Simulation summary

HfZrO4 (Pc), Y on Hf's site next to interstitial H, polar orthorhombic phase, Hf and Zr in alternate (001) planes, charge -1, spin 1/2, about C1 symmetry, nucleus: Y with 7 O at 2.16 to 2.38 Å and 1 H at 2.41 Å, part of the defect, 3.39 Å from the atom with the most spin | PBEsol on HSE06 geometries (remark: hardly checked against measurements for such a metal; this charge is never the stable one; the isotropic part lacks core polarization) | ⁸⁹Y isotropic hyperfine coupling constant: 0.80 MHz | axial component b of the ⁸⁹Y hyperfine tensor (where A∥ = a + 2b): -0.60 MHz
amorphous In-Ga-Zn oxide (In:Ga:Zn = 1:4:1), hydroxyl's O at interstitial H (charge +1) | LAK with a full core hole on r²SCAN geometries (remark: such values missed their lab check; a learned potential made the glass; some sites include a lasting rearrangement of the glass) | mean E_onset at the O K edge (6 sites bonded to 1 In + 1 Ga, threshold 0.25 Mb, broadening 1 eV, calibrated to expt. ZnO peak): 533.61 eV | mean E_onset at the O K edge (3 sites bonded to 1 In + 2 Ga, threshold 0.25 Mb, broadening 1 eV, calibrated to expt. ZnO peak): 533.99 eV | O K-edge XAS onset energy averaged over the 4 sites coordinated by 1 In, 1 Ga and 1 Zn (at a cross section of 0.25 Mb, broadened by 1 eV, aligned to the experimental ZnO peak): 533.92 eV | 32-site mean of the normalised first moment M_1/M_0 of the O K-edge XAS (528–548 eV integration window, 1 eV broadening, calibrated against the measured ZnO peak): 539.50 eV | lowest O K-edge XAS centroid among 32 sites (528–548 eV window, 1 eV broadening, aligned to the experimental peak of ZnO): 538.73 eV | O K-edge XANES centroid energy (max. of 32 sites, range 528–548 eV, broadening 1 eV, calibrated to the expt. ZnO peak): 540.01 eV
orthorhombic RhSi (Pnma, no. 62), Co diffusing by the vacancy mechanism, Rh sublattice, paired with V_Rh, lattice parameters b < a < c, rich limits at the elemental references or the onset of spontaneous vacancy formation, other compounds not considered | optB86b-vdW on r²SCAN geometries (remark: the same calculation in r2SCAN missed its lab check; an upper bound; diffusion in real samples may be far faster) | diffusion activation energy at the equilibrium vacancy concentration under Rh-rich conditions: 5.52 eV | diffusion activation energy at the equilibrium vacancy concentration under Si-rich conditions: 3.95 eV
Pb monomer on bare TiN(100) | rev-vdW-DF2 (remark: the same calculation in r2SCAN+rVV10 missed its lab check on metal adatoms; the program warned about an electronic state) | adatom binding energy relative to the free atom (negative = bound): -2.532 eV
bare rutile TiO2(110), etch step *TiF + HF(g) → *TiF-F + H (on 1 O) (HF splitting its H-F bond; once the site has reacted with 1 HF), 1.15 nm² cell | rev-vdW-DF2//r²SCAN+rVV10 (remark: not checked against measurements; a higher saddle may lie on the way; sensitive to the slab's thickness) | intrinsic barrier from the adsorbed state: 0.80 eV | relative energy of the transition state, with the separated reactants as zero: 0.02 eV | reverse activation energy: 0.35 eV
Si–F bond cleavage in Si(OH)3-F via acid hydrolysis with H3O⁺ in water, no additional explicit H2O molecules, 1 mol/L etchant, associative route | PBE0-D3(BJ)/SMD//B3LYP-D4 (remark: this method missed its lab check; with so few waters the barrier may be far off) | Δ‡G at 25 °C (greatest increase from the reactants or any preceding local minimum): 137.1 kJ/mol | common logarithm of the transition-state theory (TST) rate per bond per second in 1 molar etchant at 25 °C: -11.2
outward hopping of N at the Al termination of Al3Ti(110), most weakly bound atom of a 10.0 atoms/nm² N adlayer (7 per cell), the rest remaining adsorbed, from its most stable site at a depth of 2.15–5 Å to its most stable subsurface site within 2.15 Å of the surface | r²SCAN+rVV10 on rescaled rev-vdW-DF2 geometries (remark: not checked against measurements; the layer reconstructs the surface, and other reconstructions may be lower; a whole plane shifted sideways, so it may depend on the slab's size; the saddle leads to a state with a displaced host atom; not the effective barrier, as the route passes a lower minimum that would trap the atom) | transition-state energy relative to the initial state, excluding zero-point energy: 0.55 eV
aqueous-phase conversion of [TeO(C2H3O2)(OH)4]⁻ to [TeO(C2H3O2)2(OH)3]⁻ by C2H4O2 with release of H2O, ligand, in any protonation state: acetate | ωB97M-V/SMD//B3LYP-D4 with 12 explicit outer waters plus a DLPNO-CCSD(T) correction found without them (remark: not checked against measurements, and ωB97M-V/SMD's mean absolute error on binding constants is 2.5 log units) | log_10 K (25 °C): -4.3
reaction NiCp(NO)* → Ni(NO)* + (Cp)* on Ni-terminated δ-Ni2Si(100) (axes b < a < c) precovered with 5.7 CH3 per nm², 1.05 nm² surface supercell | RPBE//rev-vdW-DF2 (remark: the layer rearranges into a higher form than its reference, and a lower one may exist; the reactant is unbound in this method, so this means little) | E_a from the adsorbed reactant: 1.50 eV
a-In–Ga–Zn–O with cation ratio In:Ga:Zn = 2:1:3, O atom (neighbours Zn at 1.99 Å (which has 4 O), In at 2.15 Å (6 O), In at 2.19 Å (5 O), Zn at 2.23 Å (5 O)), pristine structure from quench run 5, 1 eV line broadening, absolute energy scale set by the measured peak of ZnO | r²SCAN with a full core hole (remark: such values missed their lab check; a learned potential made the glass) | E_onset (O K-edge, σ = 0.25 Mb): 531.54 eV | O K-edge XAS centroid (528–548 eV): 538.10 eV | E_peak (O K-edge XAS, peak 1 of 3): 533.2 eV | absorption peak position E_peak at the O K edge (peak 2 of 3): 537.5 eV | photon energy at the 3rd of 3 O K-edge absorption maxima: 545.8 eV
amorphous Ga-Zn oxide (Ga:Zn = 1:5), Zn atom (bonded to 4 O; 2.87 Å from the defect) at interstitial H (charge -1; as H on metal; nearest metals Zn at 1.6 Å, Zn at 1.6 Å, Zn at 2.8 Å, Zn at 2.9 Å and Zn at 3.2 Å) | LAK on r²SCAN geometries (remark: such values missed their lab check; a learned potential made the glass; usually not the lowest form at this charge; includes a lasting rearrangement of the glass) | ⁶⁷Zn quadrupolar coupling constant C_Q: 15.6 MHz
amorphous GeSe, one H2O molecule, at one cell's lowest site, centred 3.1 Å from the nearest atom of the undisturbed glass, closest contact O to Ge 3.01 Å | rev-vdW-DF2 on r²SCAN+rVV10 geometries (remark: not checked against measurements; a learned potential made the glass) | E_sol (vs. free gas, < 0 if bound): -0.60 eV
volume diffusion of O in fcc Ir | DFT-PBEsol (remark: the same calculation in r2SCAN missed its lab check) | diffusion barrier of interstitial O: 2.35 eV
interfacial B interstitial in the coincidence cell of tetragonal WSi2(110) on Ta-terminated WC-type TaN(0001), one solute atom per 0.71 nm², with TaN strained 3.1% and 2.3% to fit a 4:9 surface-cell match at 0.2° rotation | DFT-r2SCAN (remark: this method missed its lab check; an idealized interface, with no sites tried inside the TaN; the host has moments that may be an artifact; the conductor would break within itself first) | Rice-Wang change in work of separation per solute atom, solute on the WSi2 fracture surface (negative if embrittling): -0.02 eV | change in interfacial work of separation ΔW_sep per area, solute on the WSi2 side after fracture: 0.00 J/m²
cubic Mo (Im-3m, no. 229), cleavage fracture on a (100) plane decorated with P_Mo substitutional defects, Γ_P = 2.52 nm⁻² (1 per 4 primitive 2D cells), cell charge q = 0, cleaved between atomic planes spaced by 1.58 Å | PBEsol on rescaled r²SCAN geometries (remark: the same calculation in r2SCAN missed its lab check; may be of another magnetic state) | relaxed ΔW_sep per P atom (bulk-to-surface E_seg, negative if embrittling): -1.99 eV | relative change in relaxed work of separation with respect to the pure crystal: -11.5 %
hexagonal HfB2 (P6/mmm, no. 191), bound Cl–vacancy pair, with the vacancy on the B site,, nearest neighbors of Cl: 1 B | PBEsol on rescaled r²SCAN geometries (remark: not checked against measurements) | vacancy trapping energy of interstitial chlorine neglecting zero-point energy (positive when trapping is favorable): 6.32 eV | Cl–vacancy binding energy (relative to interstitial Cl, positive for attraction, with r2SCAN ZPE correction): 6.36 eV
three-coordinate As bonded to three Si atoms in place of a dangling-bond C near the boundary between SiO2 and the ±(0001) faces of 4H-SiC, 4H-SiC(000-1) C-face/SiO2, interface no. 2, 1.0 Å on the semiconductor side | HISS (remark: one site in one model; the same calculation in HSE06 missed its lab check) | (+1/0) charge transition level above the VBM of 4H-SiC: 0.08 eV
excess P atom in non-crystalline Ru37Ta37N26, relaxed from the largest voids, site-averaged | DFT-r2SCAN (remark: not checked against measurements; a learned potential made the glass) | E_sol (ref. bulk P): -0.23 eV
hexagonal La2O3, C replacing O (CO), M_tot = 1 μ_B at q = +3, M_tot = 2 μ_B at q = +2, metastable state at q = +3 | DFT-r2SCAN (remark: one charge is never the lowest (negative U); this method missed its lab check) | (3+/2+) defect level above the top of the valence band: 1.27 eV | (3+/2+) defect level below the bottom of the conduction band: 2.96 eV
amorphous In-Ga-Zn oxide (In:Ga:Zn = 3:1:1), O atom (bonded to 2 In and 2 Zn; 2.84 Å from the defect) at an O vacancy holding one H (charge +1; as H on metal; the missing O was bonded to 2 In and 2 Zn; nearest metals Zn at 1.7 Å, Zn at 1.8 Å, In at 2.5 Å, In at 2.7 Å and Zn at 3.6 Å) | LAK on r²SCAN geometries (remark: such values missed their lab check; a learned potential made the glass) | ¹⁷O NMR quadrupolar coupling parameter C_Q: 2.79 MHz
reaction ZrBr* + H* → Zr* + HBr* on Al-terminated D023-ZrAl3(110) | harmonic transition-state theory on RPBE//rev-vdW-DF2 | log10 of the reverse reaction rate per site in s⁻¹ at unit coverages and 300 °C: 13.0
pristine Rh(111), ordered monolayer of the alkyne C14H26 (R-C≡CH → RCC* + ½ H2, R = dodecyl), grafting density 4.02 molecules/nm², 1 per simulation cell | rev-vdW-DF2 (remark: this kind of calculation missed its lab check) | molecular layer thickness, taken as the vertical distance from the uncoated surface's top atom to the layer's top atom, H not counted: 12.6 Å
P on Ni's site in amorphous Ni60Nb40, mean over sites | PBEsol on r²SCAN geometries (remark: not checked against measurements; a learned potential made the glass; only 2 sites gave a value; sites were chosen for an easy hop of the host's atom) | ΔE‡ for the hop into a neighboring Ni vacancy: 0.23 eV
zinc-blende CdTe (F-43m), Ta on Cd's site, net spin 0 μB at charge +3 and 1 μB at charge +2 | DFT-HSE06 (remark: such values missed their lab check) | Franck–Condon relaxation energy in charge state +3 after a vertical transition from charge state +2: 0.27 eV | dimensionless Huang–Rhys coupling constant S for the defect relaxing in charge state +3 from its charge +2 geometry: 22 | effective mode energy in charge state +3, one-dimensional +3/+2 configuration coordinate: 12 meV | Franck–Condon relaxation energy in charge state +2 after a vertical transition from charge state +3: 0.30 eV | dimensionless Huang–Rhys coupling constant S for the defect relaxing in charge state +2 from its charge +3 geometry: 22 | effective mode energy in charge state +2, one-dimensional +3/+2 configuration coordinate: 13 meV
Ga on As's site near the interface of Al2O3 on cation-terminated In0.5Ga0.5As(001), 4.7 Å into the In0.5Ga0.5As from interface 2, the lower cation-terminated (001) face of In0.5Ga0.5As against Al2O3, at a site bonded to 2 Ga + 2 In | DFT-HSE06 (remark: one site in one model) | total spin magnetic moment (q = +2): 0.00 Bohr magnetons | shortest bond distance from the Ga atom, to a neighbouring As, charge state +2: 2.535 Å | q_IAO(Ga), charge state +2: -0.09 e
amorphous In-Ga-Zn oxide (In:Ga:Zn = 3:2:1), Ga atom (bonded to 5 O; 3.77 Å from the defect) at interstitial H (charge -1; as H on metal; nearest metals Zn at 1.7 Å, Zn at 1.8 Å, Ga at 3.1 Å, Zn at 3.1 Å and Ga at 3.2 Å) | LAK on r²SCAN geometries (remark: such values missed their lab check; a learned potential made the glass; usually not the lowest form at this charge) | nuclear quadrupole coupling constant C_Q of ⁷¹Ga: 9.4 MHz
aqueous [WOCl2(OH)2(H2O)]⁻, distorted octahedral, doublet | ωB97M-V/SMD//B3LYP-D4 with no outer waters | spin population at the W center: 0.96
TaF3(NiPr2) + F⁺ + 2e⁻ channel in the electron ionization of gas-phase TaF4(NiPr2) | ωB97M-V//ωB97X-D3(BJ) (remark: not checked against measurements) | thermochemical threshold E_th(0 K): 23.44 eV
CH3O coadsorbed with EtCp on Ru(10-15) (EtCp preadsorbed at 1.8 nm⁻²), 1.69 nm² surface supercell | rev-vdW-DF2 (remark: this method missed its lab check on clean surfaces; the clean surface's cell may differ in width) | ΔΔE_ads vs. clean surface (positive = weaker binding): 0.09 eV
NH3(ads) → NH2(ads) + H(ads) on RuAl(110) with mixed Al/Ru termination | harmonic transition-state theory on r²SCAN+rVV10//rev-vdW-DF2 (remark: the same calculation in rev-vdW-DF2 missed its lab check on barriers; the slab's lower magnetic state isn't used) | log10 of the forward rate constant in s⁻¹ at 200 °C: 1.1 | log10 of the forward rate constant in s⁻¹ at 300 °C: 3.0 | log10 of the forward rate constant in s⁻¹ at 400 °C: 4.3 | log10 of the reverse reaction rate per site in s⁻¹ at unit coverages and 300 °C: -0.1 | log10 γ at 300 °C, γ = reaction probability per gas-surface collision: -2.7
amorphous InGaZnO4, O atom (bonded to 1 In and 2 Ga; 2.55 Å from the defect) at an O vacancy with one H 3.5 Å away (charge -1; as H on metal; the missing O was bonded to 3 In and 1 Ga; the metals nearest to the vacant site are In at 1.6 Å, In at 1.8 Å, In at 2.2 Å, Zn at 3.5 Å and Ga at 3.6 Å) | DFT-r2SCAN (remark: not checked against measurements; a learned potential made the glass; metals trap two of the electrons, and in HSE06 such forms are almost never as stable as charge +1; without the cell's charged background, about 0.2 eV higher per unit of positive charge; with the core hole its sign may differ) | O 1s binding energy shift in the initial-state approximation, relative to the O mean in the pristine film: -0.16 eV | initial-state chemical shift of the O 1s XPS binding energy from the same atom's defect-free value: 0.15 eV
reaction Ni(CH3N(CH3)CH2C(CH3)O)(dmap)* → Ni(dmap)* + CH3N(CH3)CH2C(CH3)O* on Al-terminated NiAl(100), dmap: 1-dimethylamino-2-propoxide | r²SCAN+rVV10//rev-vdW-DF2 (remark: this method puts whole depositions too far uphill; close to its periodic image, so may depend on the cell's size) | surface reaction energy ΔE, each adsorbate in its own cell: -1.08 eV